{"compound": "Sc2Se3", "space_group": "Fddd", "method": "HSE06, with r²SCAN's spin-orbit correction", "computed band-gap energy (Eg) in the PV cell [eV]": 1.31, "experimental value": "band gap = 2.13 eV"}